Simulation summary

| Crystal | Symmetry | Theory | Result |
|---|---|---|---|
| K2P3 | Fddd | RS-DDH | theoretical widest band gap in the vicinity of the Fermi level 2.395 eV; theoretical energy separation between the highest filled and lowest empty states 2.395 eV |
| AlCo | P3m1 | PBEsol+DMFT | maximum dynamically screened moment of a d shell in the paramagnetic state 0.738 Bohr magnetons; maximum instantaneous local moment of a d shell 1.570 Bohr magnetons; effective mass enhancement 2.077 |